First-principles data

When Ga replacing In neighboring an O interstitial (Ga_In–O_i) in bixbyite diindium trioxide (C1-symmetric defect with net charge +1) is calculated with RPBE at r²SCAN's lattice, the O–O bond length at the defect is 1.378 angstrom.